With rev-vdW-DF2//r2SCAN+rVV10, we obtain for the reaction [C8H18O3P]* + Ru(tmm)(CO)3 → [C8H18O3P]Ru(tmm)(CO)2* + CO (Ru(tmm)(CO)3 = tricarbonyl(trimethylenemethane)ruthenium) at a full inhibitor layer of octylphosphonic acid (bound by OctPO3H2 → PC8H18O3* + ½ H2; 5.0 per nm²) on bare TiN(100) (1.78 nm² cell) (remark: not checked against measurements; from a constrained structure, not a true saddle) a transition-state energy (relative to the separated reactants) of 4.35 eV and an activation barrier (from the adsorbed state) of 4.65 eV.

With optB88-vdW//r2SCAN+rVV10, we obtain for the reaction [C3H4F3S]* + Hf(NMe2)4 → NMe2* + [C3H4F3S]Hf(NMe2)3 (Hf(NMe2)4 = tetrakis(dimethylamido)hafnium) at a full inhibitor layer of CF3C2H4SH (bound by CF3C2H4SH → C3H4SF3* + ½ H2; 6.1 per nm²) on clean W(110) (cell footprint 1.48 nm²) (remark: not checked against measurements; an inhibitor lifts off the surface, over an unknown barrier; from a constrained structure, not a true saddle) a transition-state energy (relative to the separated reactants) of 9.11 eV and an activation barrier (from the adsorbed state) of 9.95 eV.

Calculations on the reaction O-[C3H9Si]* + Y(MeCp)3 → O-Y(MeCp)2* + [C3H9Si]MeCp (Y(MeCp)3 = tris(methylcyclopentadienyl)yttrium) at a full inhibitor layer of (dimethylamino)trimethylsilane (bound by SiMe3(NMe2) + H* → SiC3H9* + C2H7N; 2.5 per nm²), less one molecule per cell, on a-HfO₂ (6.7 OH/nm²) (cell footprint 1.19 nm²) with ωB97M-V//r2SCAN+rVV10 (remark: not checked against measurements; a higher saddle may lie on the way; a spectator ligand has slipped on or left its metal; one patch of a glass that a learned potential made) yield a transition-state energy (relative to the separated reactants) of 2.38 eV and an activation barrier (from the adsorbed state) of 3.68 eV.

Calculations on the reaction Ru(chd)(CO)3 → Ru(chd)(CO)2* + CO* (Ru(chd)(CO)3 = tricarbonyl(1,3-cyclohexadiene)ruthenium) at a full inhibitor layer of butanethiol (bound by BuSH → C4H9S* + ½ H2; 6.1 per nm²), less one molecule per cell, on clean Cu(111) (cell footprint 1.48 nm²) with r2SCAN+rVV10 (remark: not checked against measurements) yield a transition-state energy (relative to the separated reactants) of 1.84 eV, an activation barrier (from the adsorbed state) of 2.44 eV, a shift of the transition-state energy by the inhibitor (inhibited less uninhibited surface, each at its best site) of 2.89 eV and a reaction energy (from the separated reactants to the adsorbed products) of 1.78 eV.

Calculations on the reaction O-H* + MoCl5 → O-MoCl4* + HCl at a full inhibitor layer of octylphosphonic acid (bound by OctPO3H2 + OH* → PC8H18O3* + H2O; 4.1 per nm²), less one molecule per cell, on a-SiO₂ (4.1 OH/nm²) (cell footprint 1.45 nm²) with r2SCAN+rVV10 (remark: not checked against measurements; an unconfirmed saddle; one patch of a glass that a learned potential made; the reference layer relaxed to a lower form; the slab has a lower form) yield a transition-state energy (relative to the separated reactants) of 0.35 eV, an activation barrier (from the adsorbed state) of 1.12 eV and a shift of the transition-state energy by the inhibitor (inhibited less uninhibited surface, each at its best site) of 0.76 eV.